{"formula": "monoclinic BaFeTeO6", "sg": "C2, No. 5", "xc": "r2SCAN meta-GGA", "net magnetization [μB per atom]": 0.0}
{"formula": "triclinic PuPS4", "sg": "P-1, No. 2", "xc": "r²SCAN+rVV10", "net magnetization [μB per atom]": 0.8}
{"formula": "cupromolybdite (Cu3Mo2O9)", "xc": "r2SCAN meta-GGA", "net magnetization [μB per atom]": 0.0}
{"formula": "orthorhombic GdGaO3 (gadolinium orthogallate)", "sg": "Pnma, No. 62", "xc": "r2SCAN meta-GGA", "net magnetization [μB per atom]": 0.0}